Simulation summary

LDA run on Pt3S4O2 (R3) (remark: doubtful: it includes the strain energy of another functional's geometry) finished: enthalpy of mixing ΔH_mix from the P-3m1 end members PtO2 and PtS2 = 55.91 meV/atom
LDA run on Pt3SO5 (R3) (remark: doubtful: it includes the strain energy of another functional's geometry) finished: enthalpy of mixing ΔH_mix from the P-3m1 end members PtO2 and PtS2 = 35.38 meV/atom